DFT results

According to PBEsol, a neutral tantalum vacancy defect in tantalum tungsten nitride TaW2N3 in P-6m2 (24-atom cell, chemical potentials of the pure elements) (remark: doubtful: it includes the strain energy of another functional's geometry) has a formation enthalpy of 0.74 eV.

At the PBE level, neutral interstitial tin in ordered Si0.5Ge0.25Sn0.25 in Pmm2 (32-atom cell, chemical potentials of the pure elements) (remark: doubtful: it includes the strain energy of another functional's geometry) shows a formation enthalpy of 3.66 eV.